Computed values

## FeCu3C6N6 (space group P-31m)
vdW-DF2 results
density of states N(E) averaged over approximately EF ± 0.4 eV: 0.486 states/eV per atom
spin polarization near EF: -34.63 %
largest on-site spin moment: 0.542 Bohr magnetons

## orthorhombic As1 W1 (space group Cmcm), -1.5% (001) biaxial strain
r2SCAN meta-GGA results
density of states N(E) averaged over approximately EF ± 0.4 eV: 0.538 states/eV per atom
total energy per atom referenced to zero strain: 7.270 meV/atom
average of the two in-plane principal stresses (tension taken as positive): -4.814 GPa

## orthorhombic Au2 In1 (space group Pnma)
DFT (PBEsol) results
density of states N(E) averaged over approximately EF ± 0.4 eV: 0.285 states/eV per atom

## orthorhombic Ag6 Al5 Ta1 (space group Cmmm), in the TaRu₆Al₅ lattice
SCAN+rVV10 results
density of states N(E) averaged over approximately EF ± 0.4 eV: 0.362 states/eV per atom

## NbW3Se5Te3 (space group P3m1), +3% uniaxial strain along [0001], other dimensions held
HSE06 hybrid DFT results
density of states N(E) averaged over approximately EF ± 0.4 eV: 0.207 states/eV per atom

## TaNb2MoW12 (space group Fmmm), at 8 GPa
DFT (PBEsol) results
density of states N(E) averaged over approximately EF ± 0.4 eV: 0.427 states/eV per atom

## Ni2Cu5 (space group C2/c), on the lattice of Pd2Cu5
r2SCAN meta-GGA results
density of states N(E) averaged over approximately EF ± 0.4 eV: 0.830 states/eV per atom

## trigonal C3 Ge3 Pb1 Si5 (space group P3m1)
r2SCAN meta-GGA results
density of states N(E) averaged over approximately EF ± 0.4 eV: 0.185 states/eV per atom